formula  space group  method  E_f [eV atom⁻¹]
Rh₇Au₅Be₁₀  Amm2  r2SCAN  -0.5